According to r2SCAN meta-GGA, Zn$_2$SnO$_4$ (P$_{4122}$) with 12.5% Zr substitution for Sn (1.5×10²¹ cm⁻³) (periodic array of neutral dopants, at the undoped r2SCAN lattice, no spin-orbit coupling) (remark: not checked against measurements) has an impurity scattering potential for electrons (rms matrix element times cell volume) at q = 0.81 Å⁻¹ and 1.69 eV from the conduction band edge of 45 eV Å³. According to LAK on r2SCAN geometries, tetragonal SnO$_2$ (P42/mnm) doped with 5.7×10²⁰ cm⁻³ S (1.04% of the O sites) (periodic array of neutral dopants, at the undoped r2SCAN lattice, site symmetry m, no spin-orbit coupling) (remark: not checked against measurements; another form is close in energy, and other methods may prefer it) has an impurity scattering potential for electrons (rms matrix element times cell volume) at q = 0.57 Å⁻¹ and 1.07 eV from the conduction band edge of 26 eV Å³. According to TASK on r2SCAN geometries, α-Ga$_2$O$_3$ (R-3c) with F at 4.17% of the O positions and a dopant density of 2.6 × 10²¹ /cm³ (periodic array of neutral dopants, at the undoped r2SCAN lattice, no spin-orbit coupling) (remark: not checked against measurements) has an impurity scattering potential for electrons (rms matrix element times cell volume) at q = 0.86 Å⁻¹ and 1.91 eV from the conduction band edge of 17 eV Å³. At the r2SCAN meta-GGA level, the F-43m phase of GaSb with Te-for-Sb substitution at 6.25% of the Sb positions (doping level 1.1×10²¹ cm⁻³) (periodic array of neutral dopants, at the undoped r2SCAN+rVV10 lattice, no spin-orbit coupling) (remark: not checked against measurements) shows an impurity scattering potential for electrons (rms matrix element times cell volume) at q = 1.03 Å⁻¹ and 0.17 eV from the conduction band edge of 40 eV Å³.